formula	symmetry	method	result
Ba4PuS6	R-3c	r2SCAN+rVV10	hole mass (in the ab plane) 7.5 m_e; hole mass (along c) 5.5 m_e
FeMoO4F	C2/c	r2SCAN+U	hole mass (at 7° from the normal to the bc plane) 2.6 m_e; hole mass (along b) 6.5 m_e; hole mass (at 7° from c) 22 m_e
BaCuF5	Immm	r²SCAN	hole mass (along a) 0.73 m_e
C13H14O2S2	P-1	r2SCAN+rVV10	hole mass (at 22° from [111]) 9.5 m_e; hole mass (at 5° from [1−11]) 13 m_e; hole mass (at 12° from [10−1]) 21 m_e
BaCa2(AsO4)2	R-3	r²SCAN	hole mass (in the ab plane) 13 m_e; hole mass (along c) 4.3 m_e
ordered LiSrAs0.5P0.5	P-6m2	r²SCAN	hole mass (in the ab plane) 0.49 m_e; hole mass (along c) 0.65 m_e
Rb2(O2)F2	P21/c	r²SCAN	hole mass (along c) 2.3 m_e; hole mass (along b) 2.4 m_e
CsCO3	P21/c	r²SCAN	hole mass (along b) 11 m_e; hole mass (normal to the bc plane) 16 m_e
Cs5PTe	P4/mmm	r2SCAN+rVV10	hole mass (in the ab plane) 0.68 m_e; hole mass (along c) 6.7 m_e
C9H8Cl2O	P21/c	r2SCAN+rVV10	hole mass (at 10° from a) 2.6 m_e; hole mass (at 10° from the normal to the ab plane) 4.0 m_e; hole mass (along b) 4.6 m_e
Co2O3 (cobalt(III) oxide)	R-3	r2SCAN+U	hole mass (in the ab plane) 4.6 m_e; hole mass (along c) 9.6 m_e
C32H34N4O2	P-1	r2SCAN+rVV10	hole mass (at 2° from a) 20 m_e